Calculated properties

gaseous HfCp2H, name: bis(cyclopentadienyl)hydridohafnium; ωB97M-V without VV10//ωB97X-D3(BJ); permanent dipole moment (PDM) 1.93 D
single gas-phase pair of neutral Sc and Sr atoms, lowest electronic state located, positive if the negative end points away from Sr; scalar-relativistic r2SCAN; dipole moment function μ(R) at R = 0.25 Å 3.07 D; dipole moment function μ(R) at R = 0.3 Å 1.71 D; dipole moment function μ(R) at R = 0.35 Å 2.55 D; dipole moment function μ(R) at R = 0.4 Å 2.00 D; dipole moment function μ(R) at R = 0.45 Å 1.96 D; dipole moment function μ(R) at R = 0.5 Å 2.01 D
single gas-phase pair of neutral Lu and W atoms, lowest electronic state located, positive if the negative end points away from W; scalar-relativistic r2SCAN; dipole moment function μ(R) at R = 0.9 Å 0.15 D; dipole moment function μ(R) at R = 1 Å 0.26 D; dipole moment function μ(R) at R = 1.1 Å 0.23 D; dipole moment function μ(R) at R = 1.2 Å 0.04 D; dipole moment function μ(R) at R = 1.3 Å -0.26 D; dipole moment function μ(R) at R = 1.4 Å -0.58 D
gaseous Cr(dmamp)3, dmamp: 1-dimethylamino-2-methyl-2-propoxo; PBE0-D3(BJ); dipole moment of the molecule, μ 3.18 D; highest occupied molecular orbital (HOMO) energy -5.12 eV; calculated ε$_{LUMO}$ − ε$_{HOMO}$ 4.72 eV; ZPE 1588.1 kJ/mol; S⦵(298 K) 770 J/(mol K); harmonic wavenumber of the strongest infrared band 3019 cm^-1